{"formula": "clean (110)-oriented InP surface", "case": "C atom (in C6H18N3Ti; bonded to 3 H and N; one of 6 alike) of the adsorbed product of the step Ti(NMe2)4 → Ti(NMe2)3* + NMe2*, coverage = 0.68/nm2", "xc": "PBEsol ΔSCF on r2SCAN+rVV10 geometries", "remark": "not checked against measurements; the product may have lower forms", "core-level C 1s binding-energy shift (relative to C bonded to 3 H and N in gaseous Ti(NMe2)4, a mean over 8 such atoms) [eV]": -0.16}